According to PET-MAD-S 1.6 (machine-learned potential), Li<sub>2</sub>CuAs in Cmcm has a K<sub>0</sub> of 42 GPa. According to GGA-PBEsol, the (0001) TiCo<sub>3</sub> surface in R-3m (6.1 Å slab) has an average DOS within approximately ±0.2 eV of the Fermi level of 1.131 states/eV per atom, a near-E<sub>F</sub> spin polarization of -53.74 % and a largest atomic spin magnetic moment of 1.278 μ_B. According to rVV10, MgB<sub>2</sub>F<sub>8</sub> in C2/m has an E<sub>f</sub> of -3.13 eV/atom. According to r2SCAN+D3(BJ), the (010) CdZn<sub>4</sub>S<sub>3</sub>Te<sub>2</sub> surface in Imm2 (6.1 Å slab) has an ionization energy of 4.99 eV. At the MACE-MPA-0 (machine-learned potential) level, substitutional Na on the Li site (Na<sub>Li</sub>) in LiPbBr<sub>3</sub> in P2<sub>1</sub>/m (1-in-6 replacement) shows a ΔE<sub>sub</sub> of 0.07 eV. At the GGA-PBEsol level, Rh substituting for Co (site 5 of 6) in Ru3Co6Cu5 in P3m1 (16.7% Rh) (remark: doubtful) shows an average DOS within approximately ±0.4 eV of the Fermi level of 0.998 states/eV per atom, a near-E<sub>F</sub> spin polarization of -18.84 %, a total spin moment m<sub>s</sub> of the cell of 5.723 μ_B and a largest atomic spin magnetic moment of 1.747 μ_B. At the GGA-PBEsol level, Ge substituting for P (site 2 of 2) in Cu3P2O8 in R3 (1 in 4) (remark: not the ground state) shows a theoretical max. energy gap near E<sub>F</sub> of 1.940 eV and a theoretical gap between the highest occupied and lowest unoccupied levels of 0.307 eV. According to SCAN, neutral Ga on the Zr site (Ga<sub>Zr</sub>) in LiZrPtGa in F-43m (32-atom supercell, elemental reference states) (remark: doubtful: it includes the strain energy of another functional's geometry) has a formation energy E<sub>f</sub> of 2.32 eV. According to r2SCAN+rVV10, Pd substituting for Au in CaMg2Au2 in P2/m (1 in 12) has an average DOS within approximately ±0.4 eV of the Fermi level of 0.422 states/eV per atom. At the PET-OMAD-S (machine-learned potential) level, the (001) HfNbSn surface in I4/mmm (22.7 Å slab) shows a surface energy σ of 1.03 J/m². According to OFR2, substitutional P on the C site (P<sub>C</sub>) in Sc<sub>3</sub>InC in R-3m (1-in-7 replacement) (remark: doubtful: it includes the strain energy of another functional's geometry) has a ΔE<sub>sub</sub> of -0.11 eV. At the WC level, the (001) surface of MoCr in Fd-3m (12.0 Å film) (remark: doubtful: it includes the strain energy of another functional's geometry) shows a surface energy σ of 3.50 J/m². At the r²SCAN level, a neutral O-site vacancy (V<sub>O</sub>) (site 1 of 3) in CaCoS<sub>2</sub>O<sub>8</sub> in C2/m (36-atom simulation cell) shows a theoretical max. energy gap near E<sub>F</sub> of 1.474 eV and a theoretical gap between the highest occupied and lowest unoccupied levels of 1.474 eV. At the LDA level, the (10-10) Y<sub>3</sub>CBi surface in P6<sub>3</sub>/mmc (17.5 Å slab) (remark: doubtful: it includes the strain energy of another functional's geometry) shows a surface energy σ of 0.81 J/m². At the PET-OMat-S (machine-learned potential) level, Pb substituting for As in Pd7CuAs2 in I4/mmm (1 in 6) shows a ΔE<sub>sub</sub> of 1.02 eV. According to GW (G₀W₀@r2SCAN), a neutral Cd-on-Te antisite in MgCd7Se6Te2 in C2 (32-atom cell) has a theoretical max. energy gap near E<sub>F</sub> of 1.376 eV and a theoretical gap between the highest occupied and lowest unoccupied levels of 1.376 eV. At the r2SCAN-L level, substitutional Pd on the Ge site (Pd<sub>Ge</sub>) in Heusler MnCo<sub>2</sub>Ge (1-in-8 replacement) shows an average DOS within approximately ±0.4 eV of the Fermi level of 0.511 states/eV per atom, a near-E<sub>F</sub> spin polarization of 39.89 %, a total spin moment m<sub>s</sub> of the cell of 37.84 μ_B and a largest atomic spin magnetic moment of 3.111 μ_B. According to r2SCAN-L, the (10-10) surface of Au5Cu in P-62m (17.0 Å film) (remark: doubtful: it includes the strain energy of another functional's geometry) has a surface energy σ of 0.91 J/m². At the HSE06 level, substitutional P on the As site (P<sub>As</sub>) in Sr<sub>2</sub>CaNAs in Imma (1-in-8 replacement) shows a unit cell dimension a of 7.159 Å, a lattice parameter b of 9.442 Å, a cell length c of 7.242 Å, a doped-site bond distance d<sub>avg</sub>, averaged over the 11 nearest neighbours of 3.447 Å and a change in average atomic volume of -0.348 %. According to GGA-PBEsol, the (100) surface of SrMgZnGa2 in I-4m2 (8.7 Å film) has an average DOS within approximately ±0.2 eV of the Fermi level of 0.504 states/eV per atom. At the GGA-PBEsol level, a neutral Rb-site vacancy (V<sub>Rb</sub>) in RbScIn<sub>2</sub>Cl<sub>6</sub> in R3 (40-atom simulation cell) shows a total spin moment m<sub>s</sub> of the cell of 1 μ_B and a largest atomic spin magnetic moment of 0.345 μ_B. At the r²SCAN level, a neutral Ru-on-Fe antisite in ScRuFe2C in P4/mmm (30-atom cell) shows a mean outward relaxation of the nearest neighbours around the defect of 0.087 Å and a largest displacement of a host atom of 0.087 Å. According to HSEsol, a (100) film of In2Te (about 9 Å thick, with Au for the outermost In) has an average DOS within approximately ±0.2 eV of the Fermi level of 0.464 states/eV per atom. According to GGA-PBEsol, a neutral germanium vacancy defect in orthorhombic Cu2 Ge1 S2 Te2 Zn1 in Fmm2, no. 42 (32-atom simulation cell) has an average DOS within approximately ±0.4 eV of the Fermi level of 0.360 states/eV per atom.